DFT results

When MgBeTe2 in Pmc21, No. 26 is calculated with r2SCAN+rVV10, the magnetic moment is 0.0 μB per atom.